Simulation summary

| Crystal | Space group | Method | Result |
|---|---|---|---|
| ScInGaAl3P6 | P3, No. 143 | r²SCAN | orientationally averaged effective hole mass (harmonic average) 0.788 m_e; highest Γ-point phonon frequency of the simulation cell 410.3 1/cm; enthalpy of mixing ΔH_mix from the P31m end members In2GaAl3P6 and Sc2GaAl3P6 1.959 meV per atom |
| CaBiS2Br | C2/m, No. 12 | r2SCAN+D3(BJ) | orientationally averaged effective hole mass (harmonic average) 2.440 m_e |
| SrAc2S2H4 | I4/mmm, No. 139 | SOGGA | orientationally averaged effective hole mass (harmonic average) 0.391 m_e; Hill shear modulus 40.61 GPa; Hill Young's modulus E_H 100.2 GPa; c11 135.6 GPa; c12 48.64 GPa |
| HgZn5S4Te2 | R3, No. 146 | r²SCAN | orientationally averaged effective hole mass (harmonic average) 0.334 m_e |